DFT results

Formula & Space group & Case & Theory & Remark & Result \\
\hline
O at the Rh Σ3 (112)[1-10] symmetric tilt GB (fcc) & - & solute at its minimum-energy site, area per solute 0.71 nm² & DFT (r2SCAN) & - & shortest O-Rh distance from the solute 2.01 Å; Bader charge of the O solute -0.91 e; Voronoi volume of the O solute 10.9 Å³ \\
Mo & Im-3m & vacancy-assisted diffusion of substitutional aluminum on molybdenum sites, path: the lowest for long-range travel & RPBE & - & migration barrier 1.37 eV \\
Si0.5Ge0.5(100)-(2×1), with one F on each dimer atom & - & etch step F2(g) → F (on a further Ge) + F (on its neighbour Ge and a further Ge), with the surface's Ge-Ge parted (the first reaction of F2 near the Si-Ge back bond of (*Ge)2SiF2; once the site has reacted with 1 F2), at a site where one Ge atom starts bonded to Si at 2.37, Ge at 2.43, Ge at 2.44, Ge at 2.44 Å, 1.22 nm² cell & r2SCAN+rVV10 & one random arrangement of the alloy & zero-point correction to the activation barrier (from the adsorbed state) -0.02 eV; zero-point correction to the transition-state energy (relative to the separated reactants) 0.01 eV; zero-point correction to the adsorption energy before reaction 0.02 eV; zero-point correction to the reaction energy (from the separated reactants to the product) 0.03 eV \\
amorphous In-Ga-O with In:Ga = 1:2 & - & O atom (bonded to 1 In and 2 Ga at 1.85 to 2.16 Å), melt-quench model no. 1, without defects & HSE06 on r2SCAN geometries & such values missed their lab check; a learned potential made the glass & quadrupole coupling C_Q of ¹⁷O 6.19 MHz \\
elementary step SiF$_{3}$I* → SiF$_{2}$I* + F* on the Si-terminated (011) surface of IrSi (axes b < a < c) & - & - & RPBE//rev-vdW-DF2 & the path may rise further; only an estimate, as no saddle converged; further bonds break past the saddle; the reactant is unbound in this method, so this means little & activation barrier from the adsorbed reactant 0.69 eV \\
CrB-type HfAl & - & r2SCAN-optimized geometry with lattice parameters a < c < b & DFT (r2SCAN) & - & ballistic conductance per area (across the (001) plane) 0.432 ×10¹⁵ S/m²; ballistic conductance per area (across the (100) plane) 0.831 ×10¹⁵ S/m²; ballistic conductance per area (across the (010) plane) 0.410 ×10¹⁵ S/m²; ballistic conductance per area (across the (110) plane) 0.813 ×10¹⁵ S/m²; ballistic conductance per area (across the (101) plane) 0.743 ×10¹⁵ S/m²; ballistic conductance per area (across the (011) plane) 0.428 ×10¹⁵ S/m² \\
silanol-terminated (101) alpha-cristobalite SiO$_{2}$ with 4.9 Q³ Si-OH sites per nm² & - & ordered monolayer of the aminosilane C15H35NSi (O-H* + R-SiMe2(NMe2) → O-SiMe2R* + HNMe2, R = undecyl), molecules packed at 2.45 per nm², 2 to a cell & rev-vdW-DF2 & - & number of gauche bonds in the tails 0 per cell; mean number of bonds to the surface 1 per molecule; mean bond length from the molecule's Si to the surface's O 1.69 Å \\
O$_{3}$ adsorbed on the Ir (211) facet & - & - & rev-vdW-DF2 & a stray imaginary mode, so a lower structure may lie near; some starts fell apart, so it may be short-lived & zero-point energy change on adsorption -0.01 eV; net Bader charge on the adsorbate -0.73 e; work function change on adsorption (one adsorbate per 1.09 nm²) 0.31 eV; highest harmonic wavenumber of the adsorbate 745 cm-1 \\